First-principles data

| Crystal | Space group | System | Functional | Result |
|---|---|---|---|---|
| trigonal MgZnO$_{2}$ | P3m1 | - | GGA-PBE | lowest ω$_{opt}$(Γ) (< 0 if imaginary) 128.5 cm^-1; mean electronic dielectric constant ε$_{∞}$ 3.765; mean long-wavelength refractive index 1.940 |
| trigonal Cd$_{3}$HgS$_{3}$Se | P3m1 | - | Stillinger-Weber (force field) | elastic stiffness coefficient c$_{44}$ 31.04 GPa; Poisson's ratio (Voigt–Reuss–Hill average) 0.258; longitudinal wave speed c$_{L}$ in a polycrystal 4.261 km s⁻¹; transverse sound velocity v$_{t}$ of the polycrystalline aggregate 2.434 km s⁻¹; Debye temperature from elastic constants 273.2 K |
| VS$_{2}$ | - | 2D form | GGA-PBE | average nearest-neighbor distance 2.370 Å; geometric thickness (center to center of the outermost atoms) 2.990 Å; a-axis length 3.185 Å; mean bond length between the V site and its 6 nearest neighbours 2.370 Å |
| rhombohedral Al$_{2}$Ni$_{3}$P | R$\bar{3}$m | - | GGA-PBE | average volume per atom 12.2 Å^3/atom |